Calculated properties

CH3C(O)2CHCO* dissociation into CH3C(CH)(O)O* and CO* on Ir(100)
functional: RPBE//rev-vdW-DF2
remark: not checked against measurements
reaction energy with each species adsorbed separately: -0.93 eV

shorted Hf0.5Zr0.5O2-based FeCAP (Pca21 phase, (111) orientation) with Ir(111) electrodes, 6 cation planes thick, ordered alloy, fcc Ir strained to fit the film, abrupt single-domain model, polarization counted from cubic fluorite, polarized from bottom to top, with one O vacancy just under cation plane 2 from the bottom (by its place in the cubic fluorite), on a site that is threefold in the bulk, one per 45 Å², neutral cell, planes counted from the interface that the polarization points away from
functional: r²SCAN+rVV10
remark: not checked against measurements; the defect may be spread over several sites
local cation–anion polar displacement normal to the interface at cation plane 1: -0.19 Å
local cation–anion polar displacement normal to the interface at cation plane 2: 0.17 Å
local cation–anion polar displacement normal to the interface at cation plane 3: 0.17 Å
local cation–anion polar displacement normal to the interface at cation plane 4: 0.19 Å
local cation–anion polar displacement normal to the interface at cation plane 5: 0.18 Å
local cation–anion polar displacement normal to the interface at cation plane 6: 0.25 Å